First-principles data

Formula, Symmetry, Case, Theory, Remark, Result
rhombohedral BaTiO3, R3m, In on Ba's site, r2SCAN with HSE06 band edges, this method missed its lab check, highest stable charge state 1 e; minimum stable charge state -1 e
sinoite (disilicon dinitride oxide), -, hydrogen at the oxygen position, HSE06, the carriers may be the host's own; a further charge may be stable; this method missed its lab check, highest stable charge state 1 e